Simulation summary

Task: estimate the r2SCAN meta-GGA result for monoclinic BaSr5O6 (space group C2/m, monoclinic).
Answer: theoretical min. direct gap 3.430 eV

Q: What does DFT (PBEsol) give for the (100) surface of CoCuAl (space group P21/m) (3.8 Å film)?
A: The magnetic moment per atom is 0.47 μB/atom.

Task: estimate the DFT (PBEsol) result for the (10-11) surface of AlB2-type VB2 (space group P6/mmm) (11.7 Å film).
Answer: vacuum work function 4.78 eV
As measured, VB2 (P6/mmm) has a work function of 3.88 eV.

Q: What does HSE06 hybrid DFT give for trigonal RbCrVCl6 (space group P312, trigonal)?
A: The maximum site-projected spin moment is 2.920 Bohr magnetons.